DFT results

HSE06 run on an Al vacancy near the interface of SiO2 on the polar faces of Al0.25Ga0.75N, 0.6 Å into the Al0.25Ga0.75N from interface 1, the metal face, (0001), of Al0.25Ga0.75N against SiO2, at a site bonded to 3 N + 1 O (remark: one site in one model; this method missed its lab check) finished: vertical trap level above EV of Al0.25Ga0.75N, charge state -1 → -2 = 2.82 eV, reorganisation energy released in charge state -2 after vertical charge transition from -1 = 0.79 eV, vertical trap level above EV of Al0.25Ga0.75N, charge state -2 → -1 = 1.33 eV, reorganisation energy released in charge state -1 after vertical charge transition from -2 = 0.69 eV, mass-weighted atomic displacement on charge capture or emission, ΔQ (-1/-2) = 3.6 amu^½ Å
HSE06 run on nitrogen vacancy (V_N) in the vicinity of the Al2O3/Al0.25Ga0.75N(0001) interface, 3.5 Å into the Al0.25Ga0.75N from interface 2, the N face, (000-1), of Al0.25Ga0.75N against Al2O3, at a site bonded to 4 Ga (remark: one site in one model; a metastable level; this method missed its lab check) finished: vertical trap level above EV of Al0.25Ga0.75N, charge state +1 → 0 = 4.14 eV, reorganisation energy released in charge state 0 after vertical charge transition from +1 = 0.78 eV, vertical trap level above EV of Al0.25Ga0.75N, charge state 0 → +1 = 2.39 eV, reorganisation energy released in charge state +1 after vertical charge transition from 0 = 0.97 eV, mass-weighted atomic displacement on charge capture or emission, ΔQ (+1/0) = 3.5 amu^½ Å